First-principles data

| compound | symmetry | case | theory | mean distance to the nearest neighbour [Å] | distance between the film's outermost nuclei [Å] | shortest distance between two atoms [Å] |
|---|---|---|---|---|---|---|
| c-BP | - | (110) surface plane, 8.0 Å film | PBE | 1.929 | 6.718 | 1.898 |
| ordered W0.5Mo0.5N | P-6m2, hexagonal | (11-20) surface plane, 8.5 Å film | PBEsol | 2.104 | 6.996 | 2.051 |
| Sc3RuC4 | Immm, orthorhombic | (100) surface plane, 6.6 Å film | PBEsol | 1.834 | 5.093 | 1.349 |
| Cd2HgSSe2 | Imm2, orthorhombic | (100) surface plane, 8.5 Å film | PBEsol | 2.542 | 6.909 | 2.471 |